Within DFT (LDA), Ge2 Sc2 Te5 [P-3m1] (biaxially strained by +0.8% in the (10-10) plane) is found to have a calculated E<sub>g</sub> (direct) of 0.823 eV.
Within DFT (r2SCAN), barium aluminum tin oxide (BaAl<sub>2</sub>SnO<sub>6</sub>) [P4/mmm] is found to have a ΔH<sub>f</sub> of -2.44 eV/atom.
CoAg intermetallic [P-6m2] was studied in DFT-PBEsol, where its lowest zone-center optical phonon frequency (negative if imaginary) equals 99.48 1/cm.
SrLa [P-6m2] was studied in DFT (LDA), where its density of electronic states g(E) within roughly 0.2 eV on either side of the Fermi level equals 1.674 states/eV per atom, its Fermi velocity averaged over the Fermi surface equals 2.346 10⁵ m/s and its total-energy difference E − E_Cmmm equals -24.22 meV atom⁻¹.
Within DFT-PBE, Ge1 S1 Se1 [Cc] (remark: without LO-TO splitting) is found to have an ω<sub>max</sub>(Γ) of 368 1/cm.
Within DFT-PBEsol, Si1 Sn1 [Amm2] (remark: doubtful: it includes the strain energy of another functional's geometry) is found to have a ΔH<sub>f</sub> of 0.27 eV/atom.
Pt<sub>5</sub>CoAl<sub>6</sub> intermetallic [Cmmm] was studied in DFT-PBEsol, where its calculated E<sub>gap</sub> equals 0.00 eV.
Within DFT-PBE, Eu2SeTe [R-3m] (-0.8% biaxial strain in the (0001) plane) is found to have a cell volume per atom of 31.0 A^3/atom.
Bi1 Sb1 Te2 [P3m1] was studied in PBE+D3(BJ), where its cell volume per atom equals 32.4 A^3/atom.
Within DFT (LDA), scandium gallium aluminum nitride (ScGa<sub>2</sub>AlN<sub>4</sub>) [Pm] is found to have a ΔH<sub>f</sub> of -1.31 eV/atom.
When CoFe (Pm-3m) is measured, the saturation moment per atom is 2.5 μB (0 K). B2 CoFe was studied in DFT (r2SCAN), where its net magnetic moment μ equals 2.39 μB per atom.
Within PET-MAD-S 1.6+D3(BJ) (machine-learned potential), CaCdF4 [P4/nmm] is found to have a lowest zone-center optical phonon frequency (negative if imaginary) of -126.0 1/cm.
As1 B1 Ga1 Sb1 [R3m] was studied in revTPSS (remark: doubtful), where its density of electronic states g(E) within roughly 0.2 eV on either side of the Fermi level equals 0.346 states/eV per atom.
scandium indium aluminum oxide (ScIn<sub>2</sub>AlO<sub>6</sub>) [R3] was studied in DFT-PBE (remark: doubtful), where its hole effective mass (harmonic mean over directions) equals 2.286 m_0.
tungsten molybdenum nitride (WMoN<sub>2</sub>) [Pmm2] (-0.75% strain applied along the [100] axis) was studied in LAK, where its density of electronic states g(E) within roughly 0.2 eV on either side of the Fermi level equals 0.509 states/eV per atom and its Fermi velocity averaged over the Fermi surface equals 5.565 10⁵ m/s.
gallium aluminum nitride (Ga<sub>5</sub>AlN<sub>6</sub>) [P3m1] (biaxially strained by -1.2% in the (0001) plane) was studied in DFT-PBE, where its calculated E<sub>g</sub> (direct) equals 1.921 eV.
S1 Se1 Zn2 [P3m1] (at 3 GPa) was studied in DFT-PBE, where its a equals 3.892 Å, its unit-cell edge length c equals 12.77 Å, its crystal density equals 4.794 g/cm^3, its mean nearest-neighbour (NN) spacing equals 2.366 Å and its minimum pair distance r<sub>min</sub> around Zn sites equals 2.326 Å.
scandium copper sulfide (ScCuS<sub>2</sub>) [P3m1] was studied in DFT-PBEsol, where its hole effective mass (harmonic mean over directions) equals 0.467 m_0.
Ba<sub>3</sub>Al<sub>2</sub>Pb<sub>2</sub> intermetallic [Immm] was studied in DFT-PBEsol, where its cell volume per atom equals 35.6 A^3/atom.
Within DFT-PBE, ferroelectric LiNbO<sub>3</sub> is found to have a hole effective mass (harmonic mean over directions) of 2.019 m_0.
Within DFT-PBEsol, iron vanadium oxide (FeVO<sub>4</sub>) [F222] is found to have a net magnetic moment μ of 0.00 μB per atom.
Within DFT (LDA), Fe<sub>2</sub>Ni intermetallic [P-3m1] is found to have a net magnetic moment μ of 1.92 μB per atom.
tantalum hafnium silicide (TaHfSi<sub>2</sub>) [P2<sub>1</sub>/m] was studied in PET-MAD-S 1.6 (machine-learned potential), where its ΔH<sub>f</sub> equals -0.68 eV/atom.
Within PBE+D3(BJ), cadmium mercury zinc sulfide (CdHgZnS<sub>3</sub>) [P3m1] (biaxially strained by +2% in the (0001) plane) is found to have a cell volume per atom of 23.9 A^3/atom.